At the r²SCAN+rVV10 level, a C atom (bonded to 3 F and C) of intact adsorbed CF3COOH on bare monoclinic ZrO2(-111) (coverage 0.75 per nm²) (remark: at best metastable, as a reacted form is lower; a bond of the surface opens) shows a C–F bond length of 1.34 angstrom, a d(C–C) of 1.55 angstrom and a height above the topmost non-hydrogen atom of the adsorbate-free surface of 2.4 angstrom. According to DD-RSH-CAM, an oxygen dopant on a sulfur site in sphalerite (zinc(II) sulfide) has a shortest O–Zn bond length, q = 0 of 2.05 angstrom and an off-center distance of the O dopant, charge state 0 of 0.00 angstrom. At the r²SCAN+rVV10 level, the band of the O-H stretch of hydrogen-bonded OH bonded to Hf and Si (one mode per cell) at the reacting site after the step O-H* + (O)2Hf(NEtMe)2* → (O)3Hf(NEtMe)* + HNEtMe (earlier: Hf(NEtMe)4 binds at O-H and loses NEtMe as HNEtMe, then the grafted group loses NEtMe as HNEtMe to another O-H) on amorphous SiO2 with 4.1 OH per nm² (1.5 nm² cell) (remark: one small patch, and a learned potential made the glass; the product may have lower forms) shows an avg. bond length (stretching bonds) of 0.974 angstrom, a bond-projected interatomic force constant in Cartesian coordinates of 42.9 eV/Å² and a d_HB(H···O) of 1.88 angstrom. According to r²SCAN+rVV10, polar orthorhombic HfO2 (space group 29) with cation-site Sc at 6.25% and compensating O vacancies on 1.56% of the O sublattice (biaxially strained (-2%) (111) film, single Hf30Sc2O63 SQS, coherent polarization reversal, O-crossing path through Pbcm (cation planes traversed)) has a mean anion displacement between the two polarization states, relative to the cations of 0.675 angstrom and a path-averaged effective charge of an anion of -2.03 e. According to r2SCAN meta-GGA, interstitial Cu in α-NbO2 (I41/a) (remark: the spin is unsure; a lower state may be missing) has a no. of unpaired electrons for defect charge +3 of 0.0, a no. of unpaired electrons for defect charge +2 of 1 and a no. of unpaired electrons for defect charge +1 of 0.0. According to RPBE, cluster of 4 Mg atoms on Al(111) (most stable structure located, not reacted with the substrate) (remark: the same calculation in r2SCAN+rVV10 missed its lab check; the program warned about an electronic state) has a ΔE for detaching one adatom to infinite separation on the surface of 0.43 eV. According to harmonic transition-state theory on r²SCAN+rVV10//rev-vdW-DF2, the elementary reaction SiH3Cl* → SiH2Cl* + H* on the Si-terminated (111) surface of C54-phase TiSi2 at a preadsorbed I coverage of 5.9 nm⁻² (cell cross-section 1.36 nm^2) (remark: the same calculation in rev-vdW-DF2 missed its lab check on clean surfaces' barriers; the surface itself rearranges; the layer has a lower arrangement that the search missed; the saddle has no imaginary mode on a rigid slab; the layer rearranges into a higher form than its reference, and a lower one may exist) has a log10 k_b (s⁻¹ per site, unit coverages) at 300 °C of 9.0. According to RPBE//rev-vdW-DF2, the Ti(CH3CH(CH2)O) adspecies on (0001)-oriented Ti5Si3 ending in a mixed Si/Ti layer (remark: the same calculation in rev-vdW-DF2 missed its lab check) has a formation energy referenced to solid Ti and gas-phase CH4, H2O and H2 of 1.18 eV. At the one-shot HSE06 on r²SCAN+rVV10 orbitals and geometries level, a free-standing (0001) film of 7 cation layers cut from α (corundum, R-3c) Al2O3 (indexed on a 4.8 × 4.8 × 13.0 Å cell, 2×2 cell, bare, doped with 2 N for O and 1 O vacancy per 78 Å² cell, dopants in the outermost cation layer) (remark: the same calculation in r2SCAN+rVV10 missed its lab check) shows a ΔE_seg referenced to the centre of the slab (negative favours segregation) of -0.505 eV per N. At the r²SCAN+rVV10 on rescaled r²SCAN geometries level, He trapped at a vacancy in Ta (P42/mnm) (the lowest of the inequivalent Ta sites, vacancies in equilibrium, under 1 bar of He, if no compound forms) (remark: not checked against measurements) shows a log10 of the equilibrium concentration of dissolved He in atoms per host atom at 100 °C of -73.7, a log10 of the equilibrium concentration of dissolved He in atoms per host atom at 400 °C of -43.6 and a log10 of the equilibrium concentration of dissolved He in atoms per host atom at 800 °C of -29.7. According to r2SCAN meta-GGA, near-interface Si dangling bond (back-bonds: 2 Si, 1 O) + S, HfO2/SiO2/Si(001) (top interface SiO2/Si(001), no. 1, 0.6 Å on the Si side) (remark: one site in one model; shallow levels aren't counted; a lower structure may be missing; the passivant also bonds to other atoms; its rebonding leaves an atom further out short of a bond) has a stable charge state at the Si VBM of 0.00 e and a stable charge state at the Si CBM of -1 e. According to ωB97M-V/C-PCM//B3LYP-D4 with no outer waters and a literature proton hydration energy, the conversion of [Sn(C2H6O7P2)(H2O)3] to [Sn(C2H6O7P2)(OH)(H2O)]⁻ in water by H⁺ dissociation coupled with H2O elimination (ligand, in any protonation state: 1-hydroxyethane-1,1-diphosphonate) (remark: the same calculation in ωB97M-V/SMD missed its lab check) has an acid ionization constant (pK_a) at 25 °C of -0.8. According to r2SCAN meta-GGA, diffusion of the substitutional Nb–V_Ni complex along the [1-10]-axis Σ3 (112) symmetric tilt grain boundary of NiAl (CsCl type) (remark: not checked against measurements) has a segregation energy relative to the same defect in bulk NiAl (negative = favourable) of -0.87 eV. At the PBEsol (partly with r²SCAN force constants) + T-matrix and Boltzmann transport level, a selenium dopant on an oxygen site in monoclinic hafnium dioxide (P21/c, monoclinic) (threefold-coordinated O site, neutral charge state, Se relaxed off-site, defect concentration 1 × 10²⁰ cm⁻³, directionally averaged) (remark: the same calculation in r2SCAN missed its lab check; the host's anharmonic force constants fit less well than usual) shows a κ_L at 200 K of 15.5 W/mK, a κ_L at 400 K of 8.11 W/mK and a κ_L at 600 K of 5.71 W/mK. At the HSE06 hybrid DFT level, the lithium-gallium pair (Li_Mg–Ga_Mg) in magnesia (MgO) (most stable configuration of each charge state) (remark: the supercell may bias an open shell's anisotropy; a charge isn't stable at this strain; not checked against measurements) shows a thermodynamic transition level +1/0 above the valence band edge for -2% biaxial strain on (001), in the most stable defect orientation of -0.045 eV and a defect level E(+1/0) − E_v in the most stable orientation, uniaxially stressed along [110] to -1% strain of -0.003 eV. At the PW6B95-D3(BJ)//ωB97X-D3(BJ) level, the gas-phase ligand exchange Rh(hfac)(CO)2 + SiH2Cl2 → RhCl(CO)2 + SiH2ClOC(CF3)(CHC(CF3)(O)) (hfac: hexafluoroacetylacetonate) (remark: not checked against measurements; the saddle lies below the separated products; a lower saddle may exist) shows a Δ‡H at 298 K (singlet PES, referenced to separated reactants) of 87.5 kJ mol⁻¹. According to PBEsol on rescaled r²SCAN geometries, an unsupported 0.42-nm-thick nanosheet with (111) faces, made of cubic osmium monosilicide (OsSi) (Pm-3m, cubic) (conduction along [10-1] at 300 K, 5 layers of atoms, each face ending in silicon) (remark: not checked against measurements) has a Sharvin conductance per unit width with E_F shifted by -0.2 eV of 3.25 G₀/nm, a Sharvin conductance per unit width with E_F shifted by -0.1 eV of 3.64 G₀/nm, a Sharvin conductance per unit width with E_F shifted by +0.1 eV of 3.90 G₀/nm and a Sharvin conductance per unit width with E_F shifted by +0.2 eV of 3.41 G₀/nm. At the RPBE on rescaled r²SCAN geometries level, an additional Ar atom in a-WSi2 (in one cell, at the highest saddle of the easiest endless path, with nearby atoms Si 2.39, W 2.39, Si 2.80 Å away, without zero-point energy) (remark: not checked against measurements; a cell of the glass isn't fully settled; the settled glass's own saddles weren't calculated, which makes the barrier unsure; the chain of hops may not join up in DFT; for H in metallic glasses such barriers are mostly above the measured ones; a learned potential made the glass) shows a solution energy plus diffusion barrier per atom, from Ar gas of 10.02 eV. According to LAK ΔSCF on r²SCAN geometries, the nearest metal to an H on metal at an O vacancy holding one H (charge -1; with two electrons trapped on metals) in amorphous indium gallium zinc oxide with an atomic ratio of In:Ga:Zn = 5:1:6 (remark: not checked against measurements; a learned potential made the glass; most sites may ionize in a larger cell; some sites aren't minima in HSE06; some sites include a lasting rearrangement of the glass; most sites are probably less stable than at charge +1) has an intersite spread in the chemical shift of the Zn 2p photoelectron binding energy (1σ, restricted to the 13 sites where that atom is Zn) of 0.18 eV. At the HSE06 hybrid DFT level, V_O defect in the interface region of Al2SiO5 on GaN(0001) (3.3 Å on the Al2SiO5 side of interface 1 (Ga-face GaN(0001)/a-Al2SiO5), 2 Al + 1 Si coordinated site) (remark: one site in one model; this method missed its lab check) shows an isotropic 29Si hyperfine splitting constant of the atom bearing the most spin density, in the +1 charge state of -465.7 MHz. At the HSE06 on r²SCAN geometries level, a Zn atom (bonded to 4 O; 3.14 Å from the defect) at an O vacancy holding two H (charge +2; as one H on metal and a hydroxyl; the missing O was bonded to 4 Zn; nearest metals Zn at 1.9 Å, Zn at 2.0 Å, Zn at 2.2 Å, Zn at 2.4 Å and Zn at 2.7 Å) in non-crystalline In-Zn oxide of metal composition In:Zn = 1:5 (remark: such values missed their lab check; a learned potential made the glass) shows a C_Q(⁶⁷Zn) of 22.7 MHz. According to r²SCAN ΔSCF on HSE06 geometries, an N atom (bonded to 4 Ga at 1.95 to 1.97 Å; 3.2 Å from the defect's centre; 3.5 Å into the GaN from the interface) at an N vacancy (charge 0; spin moment 1 μB; 4.4 Å into the GaN from the interface) in a stack of (1-100) GaN capped with SiO2 (remark: atoms' shifts narrowly missed their lab check; one small model of the interface; the mean of any spin-split line) has a N 1s XPS chemical shift relative to the average binding energy inside defect-free GaN of -0.10 eV. At the PBE0-D3(BJ)//ωB97X-D3(BJ) level, the gas-phase reaction e + Fe(OAc)3 → Fe(OAc)2 + OAc⁺ + 2e with rearrangement of the cation (remark: not checked against measurements) shows a thermochemical reaction threshold ΔE(0 K) of 10.64 eV. At the DFT (PBEsol) level, the B step (close-packed, with a triangular microfacet) on the Ti-ended (111) surface of TiN (Fm-3m) (unreconstructed, one layer high, from the vicinal (331) surface with terraces 6.0 Å wide, lowest-energy edge termination in PBEsol at midway chemical potentials, whose least coordinated atom is Ti with 3 neighbours, with 0.67 more N atoms per period than the crystal and its terraces would have, for the Ti atom with 4 neighbours within 2.53 Å) shows an outward relaxation perpendicular to the vicinal surface relative to the bulk-terminated position of -0.06 angstrom, a mean bond-length relaxation (d − d_bulk)/d_bulk of -2.1 % and a mean energy of the filled d states (E_F set to zero) of -2.94 eV.